Computed values

Task: estimate the r2SCAN+rVV10 result for the etch step (*Ge)2(*GeH)Ge(OCH3) + H2O(g) → (*Ge)2Ge(OCH3)(OH) + *GeH2 (H2O breaking the Ge-Ge dimer bond) on Ge(100)-(2×1):H with one H per dimer atom (1.28 nm² cell) (remark: its k-points omit Γ, so the gap may be too wide).
Answer: highest occupied level of the slab (before the step, relative to vacuum) -5.00 eV and lowest unoccupied level of the slab (before the step, relative to vacuum) -3.62 eV